When AgAuNa2Te2 (P-6m2, #187) is calculated with r2SCAN, the lattice constant a is 4.695 Å, the lattice constant c is 8.323 Å, the density is 6.333 g/cm³, the mean distance to the nearest neighbour is 2.946 Å and the shortest distance between two atoms is 2.711 Å.